Simulation summary

| compound | symmetry | method | result |
|---|---|---|---|
| tetragonal Ge<sub>2</sub>H<sub>6</sub>Zn | I4/mmm, No. 139 | PET-MAD-S 1.6 (machine-learned potential) | formation energy per atom 0.63 eV/atom |
| Sr2ZrVO6 | P4/mmm | WC | magnetic moment 0.10 Bohr magnetons per atom |